PtBi2 (Pbca): theory against experiment

### Density
| source | value | notes |
|---|---|---|
| r2SCAN+rVV10 | 13.1 g/cm³ | calculated |
| r²SCAN | 12.91 g/cm³ | calculated |
| lab | 13.34 g/cm³ | pararammelsbergite, 298 K |